DFT results

| Crystal | Theory | Remark | log10 of the forward rate constant in s⁻¹ at 200 °C, per site at unit coverages | log10 of the forward rate constant in s⁻¹ at 300 °C, per site at unit coverages | log10 of the forward rate constant in s⁻¹ at 400 °C, per site at unit coverages | log10 of the site-normalized backward rate constant in s⁻¹ at unit coverages, 300 °C |
|---|---|---|---|---|---|---|
| the reaction CH3C(O)CHCHC(CC)CC* + O* → CH2C(O)CHCHC(CC)CC* + OH* on Ru(10-11) | harmonic transition-state theory on r2SCAN+rVV10//rev-vdW-DF2 | the same calculation in rev-vdW-DF2 missed its lab check on barriers; the barrier may be too low, as DFT didn't follow the whole path; the barrier may be far too high, as the path may not begin at the reactant's lowest pose | -0.9 | 1.5 | 3.1 | 1.5 |